{"formula": "CdO₆Sb₂", "sg": "P3̄1m", "case": "(0001) face", "xc": "r²SCAN+rVV10", "ionization energy [eV]": 7.37}
{"formula": "Be₂DySi₂", "sg": "I4/mmm", "xc": "r2SCAN", "crystal density [g cm⁻³]": 5.37, "formation energy with respect to competing phases [meV atom⁻¹]": 126, "Fermi-level density of states [per eV per atom]": 0.33}
{"formula": "zinc-doped GaAs with a dopant concentration of 10^16.8 cm⁻³, grown at 760 °C and anion share 0.5", "xc": "Our DFT code (r²SCAN)", "log₁₀ of the valence-band hole concentration in cm⁻³": 16.79, "log10 of the solubility limit in cm⁻³": 20.53, "supersaturation Δμ [eV]": -1.40}
{"formula": "BeLi₂O₂", "sg": "I4̄2d", "xc": "r2SCAN", "crystal density [g cm⁻³]": 2.36, "formation energy with respect to competing phases [meV atom⁻¹]": -9, "cohesive energy [eV per atom]": 4.92}
{"formula": "ZrPt5GaAl", "sg": "I4mm", "xc": "r²SCAN, harmonic", "frequency of the lowest-lying optic mode at the Brillouin-zone centre (r²SCAN, imaginary taken as negative) [1/cm]": 68, "r2SCAN frequency of the highest-lying Γ phonon before the LO-TO correction [1/cm]": 300, "r2SCAN frequency of the softest cell-doubling mode (imaginary shown as negative) [1/cm]": 40, "softest unstable phonon frequency calculated with the r2SCAN functional (negative, or 0 if there is none) [1/cm]": 0, "maximum phonon wavenumber at the r2SCAN level [1/cm]": 309, "r²SCAN mean phonon frequency [1/cm]": 145}
{"formula": "LaBSe3", "sg": "P21/c", "xc": "r²SCAN+rVV10", "cell volume per atom [Å³/atom]": 23.9}
{"formula": "AlBa₃F₅Pb", "sg": "R3̄m", "xc": "r2SCAN", "magnetic moment [Bohr magnetons per atom]": 0.00}
{"formula": "GaP with 40% AlP, doped with 10^19.3 cm⁻³ Be, grown at 1000 °C with anion share 0.5 and 10^−1 bar of hydrogen, annealed at 550 °C", "xc": "VASP (PBEsol with hybrid band edges)", "log₁₀ of the valence-band hole concentration in cm⁻³": 18.48, "common logarithm of the compensating charge per cubic centimetre": 18.77, "supersaturation Δμ [eV]": -0.143}